DFT results

La$_{2}$AgAl$_{7}$ intermetallic (P4mm); DFT-r2SCAN; shear elastic modulus 45.8 GPa; Young's modulus 115 GPa; lateral contraction ratio ν 0.25; density 4.51 g cm⁻³; bulk modulus (K) 77.1 GPa; universal elastic anisotropy index 0.18
CdAl$_{2}$SeS$_{3}$ (P1); DFT-r2SCAN; cadmium electric field gradient (V$_{zz}$) 4.48 ×10²¹ V/m²; EFG asymmetry parameter η at the Cd site 0.35; selenium electric field gradient (V$_{zz}$) -13.2 ×10²¹ V/m²; EFG asymmetry parameter η at the Se site 0.36
rubidium cerium bromide (RbCeBr$_{3}$) (Pnma); r²SCAN+U; m$_{h}$* (∥ c) 3.5 m_e; hole effective mass along the b axis 4.0 m_e; m$_{h}$* along a 6.5 m_e
Cs2SrPuO6 (Fm-3m); r²SCAN + SOC; r2SCAN-calculated gap including spin-orbit effects 0.29 eV
HfPdCu$_{2}$ intermetallic (Pmmn); DFT-r2SCAN; plasma frequency 4.19 eV; root-mean-square Fermi velocity 4.72 ×10⁵ m/s; λ × ρ$_{0}$ 15.3 ×10⁻¹⁶ Ω m²; smallest principal plasma frequency 3.60 eV; largest intraband plasma frequency 5.08 eV; ρ$_{0λ}$ along the best axis 10.6 ×10⁻¹⁶ Ω m²
Cu3TiSe4 (P-43m); DFT-r2SCAN; plasma frequency 2.13 eV; root-mean-square Fermi velocity 1.83 ×10⁵ m/s; λ × ρ$_{0}$ 21.2 ×10⁻¹⁶ Ω m²
Ba$_{3}$Ca$_{2}$Bi$_{4}$ intermetallic (C2/m); r²SCAN+rVV10; occupation n_5p per Ba atom 6.0; occupied Ba 5p band centre relative to E$_{F}$ -13.60 eV; occupation n_6s per Bi atom 1.8; occupied Bi 6s band centre relative to E$_{F}$ -9.73 eV; occupation n_6p per Bi atom 4.6; occupied Bi 6p band centre relative to E$_{F}$ -1.15 eV
yttrium titanium nitride (YTi$_{4}$N$_{6}$) (Cmcm); DFT-HSE06; calculated E$_{g}$ 0.0 eV